According to DFT (r2SCAN), orthorhombic NaO21Ra3Ta3Ti5 [Cmc2_1, No. 36] has an incompressibility of 155 GPa.
According to r2SCAN+U, monoclinic Ni3O8Zn2 [C2/m, No. 12] has an incompressibility of 172 GPa.
At the DFT (r2SCAN) level, cubic AlZr3 [Pm-3m, No. 221] shows an incompressibility of 102 GPa.
According to r2SCAN+U, Mg8V5O16 [C2/m] has an incompressibility of 154 GPa.
At the DFT (r2SCAN) level, hexagonal GaLuO3 [P6_3cm, No. 185] shows an incompressibility of 185 GPa.
At the r2SCAN+rVV10 level, USe2Br2 [P-1] shows an incompressibility of 19 GPa.
At the DFT (r2SCAN) level, monoclinic GeSc4Te4 [C2/m, No. 12] shows an incompressibility of 48 GPa.
At the DFT (r2SCAN) level, rhombohedral Nb3Sn2Ti3 [R32, No. 155] (no spin) shows an incompressibility of 143 GPa.
According to DFT (r2SCAN), Sc6MnBi2 [P-62m] has an incompressibility of 62 GPa.
At the DFT (r2SCAN) level, tetragonal Al4Ti2Y [I4/mmm, No. 139] shows an incompressibility of 100 GPa.
According to DFT (r2SCAN), wolframite-type ScNbO4 [P2/c] has an incompressibility of 180 GPa.
According to DFT (r2SCAN), monoclinic Mg2N8Si5 [Cc, No. 9] has an incompressibility of 165 GPa.
At the DFT (r2SCAN) level, Y2MgSi2 [P4/mbm] shows an incompressibility of 81 GPa.
In the lab, Bi (R-3m) shows a bulk modulus of 31.6 GPa. At the r2SCAN+rVV10 level, rhombohedral Bi [R-3m] shows an incompressibility of 35 GPa.
According to DFT (r2SCAN), PbCd2O4 [Pbam] has an incompressibility of 137 GPa.
At the DFT (r2SCAN) level, monoclinic S4V3 [C2/m, No. 12] shows an incompressibility of 84 GPa.